Tl$_4$HgP$_4$Te (space group R3m, no. 160)
functional: MS0
E$_{form}$: 0.1 eV per atom